A surface O atom (bonded to Ta; accepting an H bond from N; 0.4 Å below the adsorbate-free surface's top heavy atom) beside the adsorbed product of the step O-Zr(NMe2)3* + H2O → O-Zr(NMe2)2(OH)* + HNMe2 (earlier: Zr(NMe2)4 binds at O-H and loses NMe2 as HNMe2) on amorphous Ta₂O₅ with 4.7 OH groups/nm² (at a coverage of 0.79/nm²) was studied in r2SCAN+rVV10 (remark: one small patch, and a learned potential made the glass; the surface is metastable, as it has a lower form; one NMe2 had taken a further hydrogen beforehand, which the equation doesn't show; the product may have lower forms), where its internuclear distance of the oxygen-tantalum bond equals 1.75 Å and its H-to-acceptor distance in the hydrogen bond received from nitrogen equals 2.00 Å.